According to PBEsol, the (110) surface plane of YTaIr2Sb2 (yttrium tantalum iridium antimonide) (Pmn21, no. 31) (12.0 Å thick layer) has a VBM depth below vacuum of 3.83 eV.